DFT results

At the r²SCAN+rVV10 level, a (10-17)-oriented surface of Ba2SeS [R-3m, rhombohedral] (terminated by a half-occupied layer of S, with Ba beneath, from the bulk band edges) shows an electron affinity of 2.43 eV.